diplatinum silicide in Fm-3m by vdW-DF3-opt1 → formation energy -0.67 eV/atom; vs measured: Pt2Si (I4/mmm): formation enthalpy = -213 kJ/mol (298 K)
CaAu$_{4}$Ag$_{2}$ in I4/mmm by PET-OMAD-S (machine-learned potential) → V/N 18.9 Å³ per atom
CoNiP in P4/nmm, biaxially strained by -3% in the (100) plane by r2SCAN → V/N 10.3 Å³ per atom
Fe$_{3}$Co$_{2}$Ni$_{7}$ in C2, biaxially strained by +2% in the (001) plane by r2SCAN → net spin moment 1.45 Bohr magnetons per atom
zinc-blende Si$_{0.5}$Ge$_{0.5}$, -2.4% strain applied along the [001] axis by LDA → V/N 20.5 Å³ per atom
SrLaZn$_{2}$Si$_{2}$ in C2/c by r2SCAN → mass density 4.960 g cm⁻³, average nearest-neighbor distance 2.711 angstrom, lattice parameter along the a axis 8.459 angstrom, unit-cell edge length b 14.64 angstrom, c lattice constant 8.941 angstrom, conventional-cell β 90.15 degrees
GaSiO3 in P-31m by HLE17 → calculated energy band gap 4.37 eV
La$_{3}$Ni$_{2}$S$_{6}$ in I4/mmm, biaxially strained by +2.4% in the (001) plane by r2SCAN+rVV10+SOC → V/N 22.4 Å³ per atom